At the r2SCAN level, a neutral V_Ir center (site 3 of 4) in Sr₃YIr₈ in Cm, #8 (supercell size: 36 atoms) shows an avg. 1NN radial relaxation around the defect (+ outward, − inward) of 0.072 angstrom and a displacement d_max of the most displaced host atom of 0.182 angstrom.
At the HSE06 level, a neutral S vacancy (site 6 of 7) in Mg4Zn4S7Se in Pm (32-atom cell) shows an avg. 1NN radial relaxation around the defect (+ outward, − inward) of -0.227 angstrom and a displacement d_max of the most displaced host atom of 0.513 angstrom.
At the r2SCAN level, a neutral Se_Ge center (site 6 of 6) in Ge₆SSe₄Te in P3m1, #156 (supercell size: 48 atoms) shows an avg. 1NN radial relaxation around the defect (+ outward, − inward) of 0.375 angstrom and a displacement d_max of the most displaced host atom of 0.400 angstrom.
At the r2SCAN level, a neutral Vac_O center (next to 1 Mo) in TiV₂MoO₁₀ in P4, #75 (supercell size: 28 atoms) shows an avg. 1NN radial relaxation around the defect (+ outward, − inward) of 0.419 angstrom and a displacement d_max of the most displaced host atom of 0.419 angstrom.
At the HSE06 level, a neutral Mg_Cd center (site 2 of 2) in Mg₃Cd₂HgTe₆ in Cm, #8 (supercell size: 36 atoms) shows an avg. 1NN radial relaxation around the defect (+ outward, − inward) of -0.037 angstrom and a displacement d_max of the most displaced host atom of 0.041 angstrom.
According to r2SCAN, a neutral Ta vacancy (site 3 of 7) in Ta7WC4 in Pm (24-atom cell) has an avg. 1NN radial relaxation around the defect (+ outward, − inward) of 0.065 angstrom and a displacement d_max of the most displaced host atom of 0.108 angstrom.
According to r2SCAN, a neutral Cu_Zn center (site 1 of 3) in Y₂Cu₃Zn₄Al in P4̄m2, #115 (supercell size: 40 atoms) has an avg. 1NN radial relaxation around the defect (+ outward, − inward) of -0.022 angstrom and a displacement d_max of the most displaced host atom of 0.028 angstrom.
At the rVV10 level, a neutral V_Ti center in TiBr₂I in Ama2, #40 (supercell size: 32 atoms) shows an avg. 1NN radial relaxation around the defect (+ outward, − inward) of -0.080 angstrom and a displacement d_max of the most displaced host atom of 0.366 angstrom.
At the r2SCAN level, a neutral C vacancy (site 3 of 6) in Ta4NbV3C8 in Pmm2 (32-atom cell) shows an avg. 1NN radial relaxation around the defect (+ outward, − inward) of 0.090 angstrom and a displacement d_max of the most displaced host atom of 0.132 angstrom.
At the r2SCAN level, a neutral V vacancy (8-fold site) in V6Mo5Ir in Immm (24-atom cell) shows an avg. 1NN radial relaxation around the defect (+ outward, − inward) of -0.036 angstrom and a displacement d_max of the most displaced host atom of 0.053 angstrom.
According to r2SCAN, a neutral V_B center in Nb₃Ru₅B₂ in P4/mbm, #127 (supercell size: 40 atoms) has an avg. 1NN radial relaxation around the defect (+ outward, − inward) of -0.003 angstrom and a displacement d_max of the most displaced host atom of 0.075 angstrom.
According to r2SCAN, a neutral Hf vacancy in Hf2AlN in R-3m (28-atom cell) has an avg. 1NN radial relaxation around the defect (+ outward, − inward) of 0.082 angstrom and a displacement d_max of the most displaced host atom of 0.117 angstrom.